First-principles data

We ran PBEsol on the PdCo (10-10) surface (space group R-3m, rhombohedral) (6.1 Å thick) and found that its total magnetic moment per atom is 1.1 μB/atom.